DFT results

| compound | space group | system | functional | MFA antiferromagnetic ordering temperature T_N by total-energy mapping with the HSE06 hybrid functional [K] | Curie-Weiss temperature from HSE06 energy mapping [K] | HSE06 spin-wave bandwidth from exchange constants fitted to magnetic orderings [meV] | magnon speed from a fit to HSE06 energies of magnetic configurations [km s⁻¹] |
|---|---|---|---|---|---|---|---|
| Fe$_2$MgO$_6$Pd | R3, No. 146 | transition: Néel | HSE06 fit to orders | 132 | -10 | 19 | 4.5 |
| CCoN$_2$ | P6$_3$/mmc, No. 194 | transition: Néel | HSE06 fit to orders | 385 | -299 | 75 | 41.8 |